Simulation summary

We ran PBE0-D3(BJ) on the gas-phase reaction Ni(CO)3(py) → Ni(CO)3 + pyridine (py: pyridine) and found that its Ni-N bond length to the leaving ligand in the reactant is 2.058 Å, its overall Wiberg-Mayer bond order between the leaving ligand and the rest of the complex is 0.18, its relaxed force constant of the bond that breaks is 95 N/m, its q$_{Bader}$(leaving ligand) in the reactant is 0.09 e and its electronic dissociation energy with fragments kept at their geometries in the reactant is 107 kJ mol⁻¹.